With DFT-r2SCAN, we obtain for orthorhombic NaInGeO4 (#62) a self-trapping energy of the hole polaron of 0.68 eV and an ε_STH − ε_VBM of 1.80 eV.

With G0W0 from r²SCAN (with r²SCAN's spin-orbit coupling added), we obtain for monoclinic Be2Ge2SbAs3 (#5) a computed min. direct gap (G0W0, incl. SOC) of 1.37 eV and a lowest direct bandgap relative to the fundamental bandgap (one-shot GW with spin-orbit interaction) of 0.36 eV.

With DFT-r2SCAN, we obtain for the (001) orthorhombic Mn2Co2Ni2SnGe surface (#47) a surface energy σ of 1.92 J m⁻².

Calculations on trigonal KZr2Pt3As3 (#156) with DFT-r2SCAN yield a ρ_calc of 9.03 g cm⁻³, a decomposition energy (negative if stable) of 79 meV atom⁻¹, an energy of cohesion of 5.10 eV/atom and a N(EF) of 0.32 per eV per atom.

Calculations on rhombohedral Li3Ca3Pr3Mg17Zn3 (#160) with DFT-r2SCAN yield a volume of 24.3 Å^3/atom.

With r²SCAN+rVV10, we obtain for orthorhombic CuBi (#51) a net magnetization of 0.00 μB per atom.

With r²SCAN+U+rVV10, we obtain for rhombohedral WTeO6 (#148) a modulus of rigidity of 112 GPa and a Young's modulus of 236 GPa.

With DFT-r2SCAN, we obtain for cubic Sc2CuIn (#225) a volume of 19.9 Å^3/atom.

Calculations on monoclinic NaLi3Si4O10 (#12) with r²SCAN+rVV10 yield a net magnetization of 0.00 μB per atom.

Experiment gives In0.25Ga0.75Sb (alloy, F-43m) a band gap of 0.5 eV (polycrystal, 300 K, electrical and optical). With DFT-HSE06, we obtain for orthorhombic ordered In0.25Ga0.75Sb (#31) a computed electronic band gap of 0.55 eV.

With r²SCAN+rVV10, we obtain for trigonal Na2TlPt3Ir3B7N7Te12 (#143) a net magnetization of 0.00 μB per atom.

Calculations on orthorhombic La2TiTe4Se (#62) with r²SCAN+rVV10 yield a bulk modulus B of 63 GPa.

Calculations on monoclinic K2TiCl4 (#15) with r²SCAN+U yield a ρ_calc of 2.27 g cm⁻³ and a decomposition energy (negative if stable) of 13 meV atom⁻¹.

With r²SCAN+rVV10, we obtain for orthorhombic Ba2PtGe2Si (#25) a bulk modulus B of 60 GPa.

Calculations on tetragonal TaPd5Te (#123) with DFT-PBEsol yield a modulus of rigidity of 43 GPa and a Young's modulus of 117 GPa.

With DFT-r2SCAN, we obtain for monoclinic YMgB5O10 (#14) a computed electronic band gap of 6.76 eV.